DFT results

RPBE gives a single Y adatom on Pd(100) (remark: the same calculation in r2SCAN+rVV10 missed its lab check on barriers; the program warned about an electronic state; the slab's magnetism may be an artefact) a lowest hopping diffusion barrier of 0.660 eV and an exchange-mechanism migration barrier of the adatom at the surface of 0.710 eV.

rev-vdW-DF2 gives Na_1 on clean InAs(110) (remark: the same calculation in r2SCAN+rVV10 missed its lab check on barriers) a lowest hopping diffusion barrier of 0.232 eV and an adatom migration barrier for hopping in the second most favorable direction of 0.565 eV.

RPBE gives a single V atom adsorbed on Ru(0001) (remark: the same calculation in r2SCAN+rVV10 missed its lab check on barriers) a lowest hopping diffusion barrier of 0.443 eV.

PBEsol gives a single O adatom on Ag(110) (remark: the same calculation in r2SCAN+rVV10 missed its lab check on barriers) a lowest hopping diffusion barrier of 0.093 eV and an adatom migration barrier for hopping in the second most favorable direction of 0.457 eV.